Computed values

r2SCAN+rVV10 predicts that the band of the bend of OH bonded to Si (mixed with the Si-O stretch of OH bonded to Hf and Si; motion of the slab's own bonds; one mode per cell) at the reacting site after the step O-Hf(OMe)3* + H2S → O-Hf(OMe)2(SH)* + MeOH (earlier: Hf(OMe)4 monomer binds at O-H and loses OMe as MeOH) on Q³ α-cristobalite SiO$_2$(101) surface (4.9 SiOH nm⁻²) (1.6 nm² cell) (remark: the product may have lower forms; less sure, as it couples to atoms that were held) has a contribution of the assigned motion to the band of 43 %.
CCSD(T)//ωB97X-D3(BJ) gives the gas-phase dissociative electron attachment e⁻ + LaCl2(NHtBu) → LaCl(NHtBu) + Cl⁻ (remark: not checked against measurements) a 0 K thermochemical threshold energy of 1.76 eV.
r2SCAN+rVV10 gives a 4-layer stack of GaS in AbbA BccB CbbC AccA stacking (sites lettered from the bottom, anions in capitals) (remark: not checked against measurements) a binding energy per interface between layers of 15.58 meV/Å^2, an electrostatic potential difference (vacuum above minus vacuum below) of 0.0 mV and a vertical 2D polarization (up is positive) of 0.000 pC/m.
BEEF-vdW on rescaled rev-vdW-DF2 geometries predicts that scandium replacing one molybdenum atom 2.4 Å beneath the silicon-terminated (10$\bar{1}$1) face of hexagonal MoSi$_2$ (remark: the same calculation in rev-vdW-DF2 missed its lab check on pure metals) has a substitutional energy of Sc at the Mo site (μ_Sc and μ_Mo from the pure solids) of 0.56 eV and an impurity segregation energy, E(this site) − E(same site type 4.6 Å deep) of -0.01 eV.
r2SCAN on r2SCAN+rVV10 geometries predicts that a C atom (bonded to H and 2 C, and to Co of the surface) of intact adsorbed MgCp2 on bare Co(0001) (coverage 1.19 per nm²) (remark: partly dissociated, with a bond stretched by over 18%; at best metastable, as a reacted form is lower) has an atoms-in-molecules (AIM) charge on C in the ground state of -0.24 e, a Bader atomic charge q(C) in the core-hole final state, hole charge counted of -1.23 e and an adsorbate's uptake of Bader electrons in response to core ionisation (overstates the charge transfer) of 0.65.
transition-state theory with Eckart tunneling on ωB97M-V//ωB97X-D3(BJ) predicts that the gas-phase ligand substitution of VCl$_4$ with SiH$_3$N(CH$_3$)$_2$, giving V(N(CH$_3$)$_2$)Cl$_3$ and releasing SiH$_3$Cl (remark: not checked against measurements) has a log10 rate constant (cm3 molecule-1 s-1, 100 °C, high-P limit) of -19.3, a log10 rate constant (cm3 molecule-1 s-1, 200 °C, high-P limit) of -18.5, a log10 rate constant (cm3 molecule-1 s-1, 300 °C, high-P limit) of -18.0 and a log10 rate constant (cm3 molecule-1 s-1, 400 °C, high-P limit) of -17.6.
harmonic transition-state theory on r2SCAN+rVV10//rev-vdW-DF2 predicts that the TaI$_5$* → TaI$_4$* + I* step on Si-terminated TaSi$_2$(10$\bar{1}$2) at a N(CH$_3$)$_2$ precoverage of 3.9 nm⁻² (1.53 nm² cell) (remark: the same calculation in rev-vdW-DF2 missed its lab check on clean surfaces' barriers; the surface itself rearranges; may be too fast, as any rise to the separated fragments isn't counted) has a common logarithm of the reaction probability per surface collision from the gas phase at 300 °C, layer blocking not included of -0.1.
HSE06 on r2SCAN geometries gives GaAlAs2 (P-4m2) with Cd on 12.5% of the Al sites (1.4×10²¹ cm⁻³) (ordered alloy, periodic array of neutral dopants, at the undoped r2SCAN lattice, no spin-orbit coupling) (remark: not checked against measurements) a dopant scattering strength for holes 0.23 eV from the band edge at scattering vector 0.78 Å⁻¹, as rms matrix element times cell volume of 120 eV Å³.
TASK gives Ge on Si's site near the interface of pseudomorphic Si0.75Ge0.25 on Si(001) (7.5 Å into the Si from interface 1, at a site bonded to 4 Si) (remark: one site in one model; shallow levels aren't counted) a charge state stable throughout the band gap of Si$_{0.75}$Ge$_{0.25}$ of 0.00 e.
r2SCAN ΔSCF on HSE06 geometries gives an O atom (bonded to 4 Al at 1.78 to 2.13 Å; 3.4 Å from the defect's centre; 5.1 Å into the amorphous Al2O3 from the interface at the C face (000-1) of 4H-SiC) at an O vacancy (charge +2; 5.3 Å into the amorphous Al2O3 from the interface at the C face (000-1) of 4H-SiC) in a stack of Al$_2$O$_3$-covered 4H-SiC(0001) (remark: atoms' shifts narrowly missed their lab check; one small model of the interface; includes a wider rearrangement of the stack) an O 1s binding energy shift relative to the average inside the defect-free amorphous Al$_2$O$_3$ of 0.65 eV.
r2SCAN meta-GGA gives a Ga atom (bonded to 4 O; 3.50 Å from the defect) at an O vacancy holding one H (charge -1; as H on metal; the missing O was bonded to 3 Ga; nearest metals Ga at 1.8 Å, Ga at 1.8 Å, Ga at 2.6 Å, Ga at 3.4 Å and Ga at 3.5 Å) in a-InGaO (In:Ga = 1:5) (remark: such values missed their lab check; a learned potential made the glass; metals trap two of the electrons, and in HSE06 such forms are almost never as stable as charge +1; includes a lasting rearrangement of the glass) a ⁷¹Ga quadrupole coupling constant (C_Q) of 18.5 MHz and an asymmetry parameter η of the electric field gradient tensor of 0.17.
ωB97M-V//r2SCAN+rVV10 predicts that the reaction Sn* + 4 F* + 4 SiI4(g) → Sn vacancy + SnI4(g) + 4 SiFI3(g) at a top Sn atom (originally bonded to 5 O and 1 F) on fluorine-terminated rutile SnO$_2$(110) at 9.3 F nm⁻² (1.29 nm² cell) (remark: r2SCAN+rVV10 missed its lab check on which materials etch; sensitive to the slab's thickness) has an overall reaction energy per atom removed of 1.09 eV.
r2SCAN meta-GGA predicts that an O atom (bonded to 4 Zn at 1.90 to 2.10 Å) in amorphous mixed oxide of indium, gallium and zinc in the atomic proportions 2:1:3 (defect-free, quenched sample 4) (remark: such values missed their lab check; a learned potential made the glass) has a ¹⁷O C_Q of 4.21 MHz and an asymmetry parameter η of the electric field gradient tensor of 0.53.
r2SCAN on r2SCAN+rVV10 geometries predicts that a free-standing (001) slab of polar orthorhombic (Pca21) Hf$_{0.5}$Zr$_{0.5}$O$_2$ with 6 cation layers (polar axis c, Hf and Zr in alternate planes, with 1 × (O replaced by N on the positive face and H⁺ added on the negative face) per 26 Å² cell) (remark: not checked against measurements; rough, as the bare film leaves this phase) has a reaction energy per pair of surface charges added to the bare film, consuming NH$_3$ and releasing H$_2$O (negative = favorable) of 3.122 eV.
ωB97M-V/SMD//B3LYP-D4 predicts that the aqueous cleavage of the Mo-O bond of MoO2(OH)-OMoO2OH (a cluster model of MoO3) by HF2⁻ (no further explicit waters, etchant at 1 mol/L, an alternative to the lowest path found, a path on which the metal first binds the new group) (remark: this method missed its lab check; the metal has fewer neighbors than in many solids, so may react far more easily than its film; the metal may hold too few waters; with so few waters the barrier may be far off; ωB97M-V's barriers on metals are below measured ones; forms with a further bridge, which can be much lower, were left out) has a largest free energy barrier at 25 °C measured from the reactants or any preceding minimum of 33.4 kJ/mol.
one-shot HSE06 on r2SCAN+rVV10 orbitals and geometries predicts that a free-standing (110) film of 6 cation layers cut from rutile (P42/mnm) TiO2 (2×1 cell, bare, doped with 2 Gd for Ti and 1 O vacancy per 38 Å² cell, dopants in the middle layers) (remark: not checked against measurements) has a solution energy (taking up bixbyite Gd2O3 and giving off rutile TiO2) of 0.647 eV per Gd.